First-principles data

We ran MACE-MPA-0 (machine-learned potential) on Ni3Pd [C2/m] and found that its compression modulus is 192 GPa.
We ran MACE-MPA-0 (machine-learned potential) on Zr2NbSiO8 [Cmmm] and found that its compression modulus is 200 GPa.